{"formula": "Y5GaAl4", "sg": "P4/mmm, No. 123", "case": "(110) surface, t_film = 7.5 Å", "xc": "r²SCAN", "calculated band gap [eV]": 0.00}